First-principles data

We ran LDA on a (110) film of Fe (about 8 Å thick, with Ru for the outermost Fe) and found that its electronic density of states near the Fermi level (within about 0.2 eV) is 1.387 states/eV per atom, its spin polarisation near the Fermi level is 1.05 % and its maximum site-projected spin moment is 2.385 Bohr magnetons.
We ran PW91 on a neutral O self-interstitial in Mg4GeSiO8 [P3m1] (28-atom cell, from the pure elements) (remark: doubtful: it includes the strain energy of another functional's geometry) and found that its formation enthalpy is 1.7 eV.